Calculated properties

At the r2SCAN level, the (11-20) surface of C4HfNbTa2 in R3m (4.8 Å thick layer) shows a density of states within about 0.2 eV of the Fermi level of 0.523 states/eV per atom. According to r2SCAN-L, the (10-10) surface of Bi2GaHf3Zr3 in P-62m (19.7 Å thick layer) has a density of states within about 0.2 eV of the Fermi level of 0.765 states/eV per atom. At the r2SCAN level, RhW in P4/mmm shows a density of states within about 0.2 eV of the Fermi level of 0.458 states/eV per atom and a mean Fermi velocity of 7.557 10⁵ m/s. At the optPBE-vdW level, the (10-10) surface of Al3La3RhSn2 in P-62m (6.4 Å thick layer) shows a density of states within about 0.2 eV of the Fermi level of 0.866 states/eV per atom. At the SCAN+rVV10 level, a film with its surfaces parallel to the (100) planes of AlGeSc (around 8 Å in thickness, indices relative to the ordered structure's axes, outermost Al exchanged for Ga) shows a density of states within about 0.2 eV of the Fermi level of 0.456 states/eV per atom. According to N12, the (11-20) surface of C4Si2TiW in P3m1 (4.7 Å thick layer) has a density of states within about 0.2 eV of the Fermi level of 0.186 states/eV per atom. At the vdW-DF3-opt1 level, the (10-10) surface of CoRu3 in P63/mmc (4.6 Å thick layer) shows a density of states within about 0.2 eV of the Fermi level of 1.708 states/eV per atom. According to HISS, La2AlSi in P21/m has a density of states within about 0.2 eV of the Fermi level of 0.690 states/eV per atom.